According to SevenNet-l3i5 (machine-learned potential), a Ge-on-Pb substitution (Ge_Pb) (3-fold site) in tetragonal Pb3O4 (1 out of 12) has a substitution energy of -0.21 eV.
According to PBEsol, a Si-on-Ge substitution (Si_Ge) (next to 6 Pd and 3 Sc) in Ge1 Pd1 Sc1 (P31m, #157) (1 out of 9) has a substitution energy of -0.33 eV.
At the HSE06 level, a Pb-on-Sn substitution (Pb_Sn) in kesterite-type MgCu2SnSe4 (1 out of 4) shows a substitution energy of 0.79 eV.
According to MACE-MPA-0 (machine-learned potential), In substituting for Zn in Y2Ni3ZnGe4 (P-4m2) (1 in 4) has a substitution energy of 0.70 eV.
According to rVV10, a Pb-on-Sn substitution (Pb_Sn) in Hf1 Pt1 S6 Sn1 (P3m1, #156) (1 out of 4) has a substitution energy of 1.31 eV.
According to HSE06+D3(BJ), an As-on-Se substitution (As_Se) (site 1 of 3) in ordered WS0.5Se1.5 (Pmm2, #25) (1 out of 12) (remark: doubtful: it includes the strain energy of another functional's geometry) has a substitution energy of 1.85 eV.
According to HSE06, a Cd-on-In substitution (Cd_In) (8-fold site) in In3 La3 Zn8 (C2/m, #12) (1 out of 6) (remark: doubtful: it includes the strain energy of another functional's geometry) has a substitution energy of 0.24 eV.
According to r2SCAN, a W-on-Ca substitution (W_Ca) in Ca1 In2 Pd4 Y1 (P-6m2, #187) (1 out of 4) has a substitution energy of 4.01 eV.
At the r2SCAN level, a Zr-on-Ba substitution (Zr_Ba) in rock-salt BaO (1 out of 16) shows a substitution energy of 0.08 eV.
At the PET-MAD-S 1.6+D3(BJ) (machine-learned potential) level, Ca substituting for Mg in MgIn2SnAs4 (I-42m) (1 in 4) shows a substitution energy of -0.34 eV.
According to PBEsol, Nb substituting for Ti (site 1 of 2) in Ti2Ir2Co2GaAl (P-4m2) (1 in 8) has a substitution energy of 1.23 eV.
At the PBEsol level, a Se-on-Te substitution (Se_Te) (site 2 of 2) in Ge1 La4 Te3 (Cmmm, #65) (1 out of 12) shows a substitution energy of -0.82 eV.
According to r2SCAN, a Te-on-As substitution (Te_As) in As1 B4 P1 Sb2 (Pmm2, #25) (1 out of 8) (remark: doubtful) has a substitution energy of 1.93 eV.
According to r2SCAN+rVV10, a Mn-on-Cr substitution (Mn_Cr) in Al2 Cr1 Cu1 (P4/mmm, #123) (1 out of 8) has a substitution energy of -0.52 eV.
According to r2SCAN, As substituting for Se in Zn3Se2Te (Imm2) (1 in 10) has a substitution energy of 1.99 eV.
At the PBEsol level, a Sn-on-Mg substitution (Sn_Mg) in Mg1 Mn2 Rh3 (P4/mmm, #123) (1 out of 4) shows a substitution energy of -0.74 eV.